According to mBEEF, MnPd₁₁ [No. 71] (ferromagnetic) (remark: doubtful: it includes the strain energy of another functional's geometry) has a formation energy of -0.1 eV/atom.
At the MS2 level, BaSrRhH₅ [No. 44] (uniaxially strained by +1.2% along [100]) shows a hole mass (harmonic mean over directions) of 1.857 m_e, an energy relative to the unstrained cell of 0.205 meV/atom and a uniaxial stress, positive in tension of 0.599 GPa.
At the GLLB-SC level, Ga3BP4 [I-42m] (at 3 GPa) shows a hole mass (harmonic mean over directions) of 0.280 m_e.
According to r2SCAN-L, TaPt₂Ni [No. 119] has a formation energy of -0.6 eV/atom.
According to r2SCAN+D3(BJ), CuCdGaS₃ [No. 8] (P1 atomic arrangement with 57% mixed pairs) has an electron effective mass of 0.15 m_e.
At the r2SCAN+D3(BJ) level, Ag2TeCl6 [R-3] (+1% biaxial strain in the (11-20) plane, other dimensions held) shows a theoretical band gap of 2.7 eV.
At the r²SCAN level, CrV₂CN₂ [No. 69] (under biaxial strain of +1% in the (001) plane, other dimensions fixed) (remark: doubtful) shows a magnetic moment of 0.0 μB/atom.
At the LDA level, Pb₄Sn₂SeTe₅ [No. 156] (remark: doubtful: the gap is so narrow that the bands may be inverted) shows a hole mass (harmonic mean over directions) of 0.058 m_e.